formula; symmetry; case; theory; remark; result
Sn2PtS3Se3; Cm, monoclinic; freestanding sheet, 2-layer-thick film; PBE; doubtful; EA 4.7 eV
ordered GaP0.5Sb0.5 (11-20) surface; R-3m, rhombohedral; film 5.6 angstroms in thickness; optB88-vdW; -; average DOS within approximately ±0.2 eV of the Fermi level 0.583 states/eV per atom
ordered Mg0.5Cd0.5Se0.75Te0.25; Pmm2, orthorhombic; neutral interstitial O, 32-atom cell, chemical potentials of the pure elements; PBE; -; ΔEf -1.2 eV
GaSe; P-6m2, hexagonal; neutral antisite Ga on the Se sublattice (site 1 of 2), in the gallium-rich limit, using a cell of 32 atoms; PBE+D3(BJ); -; ΔEf 1.7 eV